Calculated properties

| Compound | Space group | Functional | Density of states within about 0.2 eV of the Fermi energy [states/eV per atom] |
|---|---|---|---|
| ordered Ti2In0.5Al0.5C | P-6m2 | SCAN | 0.297 |